| crystal | space group | method | result |
|---|---|---|---|
| NdB3O6 | C2/c | r²SCAN | rms vibrational amplitude of Nd in the a direction at 298 K 0.067 Å; root-mean-square displacement of neodymium atoms along b at 298 K 0.065 Å; rms displacement of Nd along c at 298 K 0.070 Å; rms vibrational amplitude of B in the a direction at 298 K 0.072 Å; root-mean-square displacement of boron atoms along b at 298 K 0.068 Å; rms displacement of B along c at 298 K 0.079 Å |
| Ba2CuO2F | R-3m | r²SCAN | rms displacement of F along c at 298 K 0.141 Å; square root of the mean-square displacement (MSD) of F along an axis normal to c at 298 K 0.180 Å |
| MoP | P-6m2 | r²SCAN | rms displacement of Mo along c at 298 K 0.044 Å; square root of the mean-square displacement (MSD) of Mo along an axis normal to c at 298 K 0.051 Å; rms displacement of P along c at 298 K 0.056 Å; square root of the mean-square displacement (MSD) of P along an axis normal to c at 298 K 0.057 Å |
| Rb$_{2}$Ge$_{2}$S$_{5}$ | C2/c | r²SCAN+rVV10 | rms vibrational amplitude of S in the a direction at 298 K 0.160 Å; root-mean-square displacement of sulfur atoms along b at 298 K 0.159 Å; rms displacement of S along c at 298 K 0.160 Å |
| BiFeSbO6 | P-3 | r²SCAN+U | rms displacement of O along c at 298 K 0.085 Å; square root of the mean-square displacement (MSD) of O along an axis normal to c at 298 K 0.076 Å |
| ZnScInS$_{4}$ | Imma | r²SCAN | rms vibrational amplitude of In in the a direction at 298 K 0.106 Å; root-mean-square displacement of indium atoms along b at 298 K 0.091 Å; rms displacement of In along c at 298 K 0.107 Å; rms vibrational amplitude of S in the a direction at 298 K 0.090 Å; root-mean-square displacement of sulfur atoms along b at 298 K 0.090 Å; rms displacement of S along c at 298 K 0.092 Å |
| KGeH | P21/m | r²SCAN+rVV10 | rms vibrational amplitude of K in the a direction at 298 K 0.161 Å; root-mean-square displacement of potassium atoms along b at 298 K 0.150 Å; rms displacement of K along c at 298 K 0.150 Å; rms vibrational amplitude of Ge in the a direction at 298 K 0.135 Å; root-mean-square displacement of germanium atoms along b at 298 K 0.124 Å; rms displacement of Ge along c at 298 K 0.128 Å |
| ZnFeP$_{2}$O$_{7}$ | P$\bar{1}$ | r²SCAN+U | rms vibrational amplitude of Zn in the a direction at 298 K 0.089 Å; root-mean-square displacement of zinc atoms along b at 298 K 0.074 Å; rms displacement of Zn along c at 298 K 0.096 Å; rms vibrational amplitude of Fe in the a direction at 298 K 0.086 Å; root-mean-square displacement of iron atoms along b at 298 K 0.076 Å; rms displacement of Fe along c at 298 K 0.096 Å |
| YIn(BO$_{3}$)$_{2}$ | R$\bar{3}$ | r²SCAN | rms displacement of O along c at 298 K 0.097 Å; square root of the mean-square displacement (MSD) of O along an axis normal to c at 298 K 0.078 Å |
| C$_{14}$H$_{12}$Co$_{3}$N$_{2}$O$_{12}$ | P$\bar{1}$ | r²SCAN+rVV10 | rms vibrational amplitude of Co in the a direction at 298 K 0.096 Å; root-mean-square displacement of cobalt atoms along b at 298 K 0.095 Å; rms displacement of Co along c at 298 K 0.084 Å; rms vibrational amplitude of C in the a direction at 298 K 0.096 Å; root-mean-square displacement of carbon atoms along b at 298 K 0.116 Å; rms displacement of C along c at 298 K 0.089 Å |
| K2Mn(SeO3)2 | R-3m | r²SCAN+U | rms displacement of K along c at 298 K 0.116 Å; square root of the mean-square displacement (MSD) of K along an axis normal to c at 298 K 0.153 Å; rms displacement of Mn along c at 298 K 0.105 Å; square root of the mean-square displacement (MSD) of Mn along an axis normal to c at 298 K 0.092 Å; rms displacement of Se along c at 298 K 0.095 Å; square root of the mean-square displacement (MSD) of Se along an axis normal to c at 298 K 0.092 Å |
| CsZn4(BO3)3 | P2/c, monoclinic | r²SCAN | rms vibrational amplitude of Cs in the a direction at 298 K 0.135 Å; root-mean-square displacement of cesium atoms along b at 298 K 0.137 Å; rms displacement of Cs along c at 298 K 0.113 Å; rms vibrational amplitude of Zn in the a direction at 298 K 0.102 Å; root-mean-square displacement of zinc atoms along b at 298 K 0.086 Å; rms displacement of Zn along c at 298 K 0.101 Å |
| MgSi(BO3)2 | R-3 | r²SCAN | rms displacement of O along c at 298 K 0.070 Å; square root of the mean-square displacement (MSD) of O along an axis normal to c at 298 K 0.057 Å |
| Sc(HCO$_{2}$)$_{3}$ | R$\bar{3}$c | r²SCAN+rVV10 | rms displacement of O along c at 298 K 0.140 Å; square root of the mean-square displacement (MSD) of O along an axis normal to c at 298 K 0.193 Å |
| Zr$_{2}$TiO$_{6}$ | P4$_{2}$/mnm | r²SCAN | rms displacement of Zr along c at 298 K 0.059 Å; square root of the mean-square displacement (MSD) of Zr along an axis normal to c at 298 K 0.079 Å; rms displacement of Ti along c at 298 K 0.064 Å; square root of the mean-square displacement (MSD) of Ti along an axis normal to c at 298 K 0.086 Å; rms displacement of O along c at 298 K 0.070 Å; square root of the mean-square displacement (MSD) of O along an axis normal to c at 298 K 0.080 Å |
| Sr$_{4}$CrTaO$_{8}$ | Cmmm | r²SCAN+U | rms vibrational amplitude of Ta in the a direction at 298 K 0.049 Å; root-mean-square displacement of tantalum atoms along b at 298 K 0.061 Å; rms displacement of Ta along c at 298 K 0.049 Å; rms vibrational amplitude of O in the a direction at 298 K 0.092 Å; root-mean-square displacement of oxygen atoms along b at 298 K 0.084 Å; rms displacement of O along c at 298 K 0.091 Å |
| Li$_{2}$Cu$_{3}$(SeO$_{3}$)$_{2}$(SeO$_{4}$)$_{2}$ | C2/c | r²SCAN | rms vibrational amplitude of Se in the a direction at 298 K 0.093 Å; root-mean-square displacement of selenium atoms along b at 298 K 0.093 Å; rms displacement of Se along c at 298 K 0.102 Å; rms vibrational amplitude of O in the a direction at 298 K 0.111 Å; root-mean-square displacement of oxygen atoms along b at 298 K 0.110 Å; rms displacement of O along c at 298 K 0.129 Å |
| K$_{2}$Na(CO$_{3}$)(HCO$_{3}$)·2H$_{2}$O | Pnma | r²SCAN+rVV10 | rms vibrational amplitude of K in the a direction at 298 K 0.153 Å; root-mean-square displacement of potassium atoms along b at 298 K 0.138 Å; rms displacement of K along c at 298 K 0.143 Å; rms vibrational amplitude of Na in the a direction at 298 K 0.143 Å; root-mean-square displacement of sodium atoms along b at 298 K 0.130 Å; rms displacement of Na along c at 298 K 0.172 Å |
| Ba$_{3}$Sr$_{2}$CaTe$_{6}$ | C2/m | r²SCAN+rVV10 | rms vibrational amplitude of Ca in the a direction at 298 K 0.117 Å; root-mean-square displacement of calcium atoms along b at 298 K 0.122 Å; rms displacement of Ca along c at 298 K 0.119 Å; rms vibrational amplitude of Te in the a direction at 298 K 0.109 Å; root-mean-square displacement of tellurium atoms along b at 298 K 0.108 Å; rms displacement of Te along c at 298 K 0.108 Å |
| Co2Te3O8 | C2/c | r²SCAN+U | rms vibrational amplitude of O in the a direction at 298 K 0.106 Å; root-mean-square displacement of oxygen atoms along b at 298 K 0.107 Å; rms displacement of O along c at 298 K 0.097 Å |
| BaSr2CaSe4 | P2/m | r²SCAN+rVV10 | rms vibrational amplitude of Ba in the a direction at 298 K 0.094 Å; root-mean-square displacement of barium atoms along b at 298 K 0.092 Å; rms displacement of Ba along c at 298 K 0.095 Å; rms vibrational amplitude of Sr in the a direction at 298 K 0.098 Å; root-mean-square displacement of strontium atoms along b at 298 K 0.097 Å; rms displacement of Sr along c at 298 K 0.099 Å |
| MnHfBr$_{6}$ | P$\bar{3}$1c | r²SCAN+U+rVV10 | rms displacement of Mn along c at 298 K 0.166 Å; square root of the mean-square displacement (MSD) of Mn along an axis normal to c at 298 K 0.141 Å; rms displacement of Hf along c at 298 K 0.139 Å; square root of the mean-square displacement (MSD) of Hf along an axis normal to c at 298 K 0.126 Å; rms displacement of Br along c at 298 K 0.150 Å; square root of the mean-square displacement (MSD) of Br along an axis normal to c at 298 K 0.149 Å |
| gamma-TiCu | - | r²SCAN | rms displacement of Ti along c at 298 K 0.069 Å; square root of the mean-square displacement (MSD) of Ti along an axis normal to c at 298 K 0.070 Å; rms displacement of Cu along c at 298 K 0.078 Å; square root of the mean-square displacement (MSD) of Cu along an axis normal to c at 298 K 0.090 Å |
| Ca3AsN | Pnma | r²SCAN | rms vibrational amplitude of N in the a direction at 298 K 0.079 Å; root-mean-square displacement of nitrogen atoms along b at 298 K 0.078 Å; rms displacement of N along c at 298 K 0.080 Å |
| TeO$_{3}$ | Pnna | r²SCAN | rms vibrational amplitude of Te in the a direction at 298 K 0.061 Å; root-mean-square displacement of tellurium atoms along b at 298 K 0.073 Å; rms displacement of Te along c at 298 K 0.062 Å; rms vibrational amplitude of O in the a direction at 298 K 0.080 Å; root-mean-square displacement of oxygen atoms along b at 298 K 0.092 Å; rms displacement of O along c at 298 K 0.087 Å |
| monoclinic Cu$_{2}$GeS$_{3}$ | - | r²SCAN | rms vibrational amplitude of S in the a direction at 298 K 0.091 Å; root-mean-square displacement of sulfur atoms along b at 298 K 0.090 Å; rms displacement of S along c at 298 K 0.095 Å |
| Cr$_{3}$Se$_{3}$S | Cm | r²SCAN | rms vibrational amplitude of Cr in the a direction at 298 K 0.079 Å; root-mean-square displacement of chromium atoms along b at 298 K 0.083 Å; rms displacement of Cr along c at 298 K 0.082 Å; rms vibrational amplitude of Se in the a direction at 298 K 0.085 Å; root-mean-square displacement of selenium atoms along b at 298 K 0.080 Å; rms displacement of Se along c at 298 K 0.080 Å |
| Ba(BrO$_{3}$)$_{2}$ | C2/c | r²SCAN | rms vibrational amplitude of O in the a direction at 298 K 0.138 Å; root-mean-square displacement of oxygen atoms along b at 298 K 0.159 Å; rms displacement of O along c at 298 K 0.144 Å |
| double perovskite La$_{2}$ZnRhO$_{6}$ | - | r²SCAN | rms vibrational amplitude of Rh in the a direction at 298 K 0.056 Å; root-mean-square displacement of rhodium atoms along b at 298 K 0.058 Å; rms displacement of Rh along c at 298 K 0.058 Å; rms vibrational amplitude of O in the a direction at 298 K 0.085 Å; root-mean-square displacement of oxygen atoms along b at 298 K 0.090 Å; rms displacement of O along c at 298 K 0.086 Å |
| Sr$_{2}$CoInO$_{5}$ | Cmc2$_{1}$ | r²SCAN+U | rms vibrational amplitude of In in the a direction at 298 K 0.066 Å; root-mean-square displacement of indium atoms along b at 298 K 0.075 Å; rms displacement of In along c at 298 K 0.082 Å; rms vibrational amplitude of O in the a direction at 298 K 0.084 Å; root-mean-square displacement of oxygen atoms along b at 298 K 0.084 Å; rms displacement of O along c at 298 K 0.097 Å |
| La$_{2}$ZnPdO$_{6}$ | P2$_{1}$/c | r²SCAN | rms vibrational amplitude of La in the a direction at 298 K 0.077 Å; root-mean-square displacement of lanthanum atoms along b at 298 K 0.077 Å; rms displacement of La along c at 298 K 0.077 Å; rms vibrational amplitude of Zn in the a direction at 298 K 0.075 Å; root-mean-square displacement of zinc atoms along b at 298 K 0.074 Å; rms displacement of Zn along c at 298 K 0.077 Å |
| CaBi$_{2}$Se$_{4}$ | R$\bar{3}$m | r²SCAN+rVV10 | rms displacement of Ca along c at 298 K 0.110 Å; square root of the mean-square displacement (MSD) of Ca along an axis normal to c at 298 K 0.101 Å; rms displacement of Bi along c at 298 K 0.120 Å; square root of the mean-square displacement (MSD) of Bi along an axis normal to c at 298 K 0.105 Å; rms displacement of Se along c at 298 K 0.107 Å; square root of the mean-square displacement (MSD) of Se along an axis normal to c at 298 K 0.105 Å |